First-principles data

Task: estimate the GW (G0W0@PBE) result for Li₂ClF (P4/mmm) (+1.5% uniaxial strain along [100]).
Answer: calculated band gap 9.71 eV

Q: What does DFT (PBE) give for cadmoselite (cadmium selenide) (+3% uniaxial strain along [11-20]) (remark: without LO-TO splitting)?
A: The highest zone-center phonon frequency is 173 cm⁻¹.